LDA predicts that TiTaAl6 in Cmmm (+3% biaxial strain in the (001) plane) has an electronic density of states near the Fermi level (within about 0.2 eV) of 0.299 states/eV per atom, an energy relative to the unstrained structure of 26.33 meV atom⁻¹ and an average in-plane normal stress (+ tensile, − compressive) of 8.819 GPa.